DFT results

crystal  symmetry  case  method  volume [Å3/atom]
Fe4CoPt3  No. 123  -  PET-OMat-S (machine-learned potential)  13.4
SiTe2  I4/mcm  at 1.5 GPa  MACE-MPA-0 (machine-learned potential)  25.5